Computed values

Crystal; Symmetry; Case; Theory; Remark; Result
K6B2Sb3As; P1, No. 1; -; r2SCAN; -; volume per atom 36 Å3/atom
Cu2CdTiS4; I-42m, No. 121; -1.5% uniaxial strain along [100], other dimensions held; r2SCAN; doubtful; εs 13